Calculated properties

When a random distribution of Re on the Cu sublattice of Al2 Cu1 (#140) (Cu-site fraction 36%, overall site fraction 11.9/100, no phonons, direction-averaged) is calculated with LDA + Kubo-Greenwood on PBEsol geometries (remark: not fully relaxed), the ρ<sub>res</sub> is 99.3 micro-ohm cm and the concentration-normalised residual resistivity of the defects is 8.3 μΩ cm per % of sites.

When an F atom (bonded to C, and to Hf of the surface) of intact adsorbed CHF3 on fluorinated monoclinic HfO2(001), with 7.6 bridging F per nm² (coverage 0.95 per nm²) is calculated with r²SCAN ΔSCF on r²SCAN+rVV10 geometries (remark: its lab check passed, but had no case like this; one of several forms of this termination; the surface is metastable, as it has a lower form), the F 1s core ionization energy (relative to the vacuum level of the surface with no adsorbate, calibrated using one experimental peak) is 693.90 eV.

When ZnO (P63mc) at a doping level of 2.6×10²¹ cm⁻³ (6.25% substitution of Zn by Bi) (non-SOC calculation, ordered array of neutral impurities, host at its undoped r2SCAN lattice constants) is calculated with LAK on r²SCAN geometries (remark: not checked against measurements), the penetration of the Fermi level into the rigid conduction band of the undoped host filled with as many electrons is 1.737 eV and the g(E<sub>F</sub>) of the undoped host in the rigid-band model at equal electron concentration is 3.3e+21 per eV per cm³.

When oxygen vacancy near the interface of silicon (001) with HfO<sub>2</sub> (2.7 Å into the amorphous HfO2 from interface 1, the upper (001) face of Si against HfO2, total charge +1, reaction: H in the O vacancy → the vacancy + H on a nearby anion) is calculated with HISS + transition-state theory with a kT/h prefactor (remark: one path at one site in one model; not checked against measurements), the log10 of the ZPE-corrected forward rate constant in s⁻¹ at 125 °C is -23.0, the log10 of the ZPE-corrected forward rate constant in s⁻¹ at 400 °C is -8.1, the log10 of the ZPE-corrected reverse rate constant in s⁻¹ at 125 °C is 1.4 and the log10 of the ZPE-corrected reverse rate constant in s⁻¹ at 400 °C is 6.3.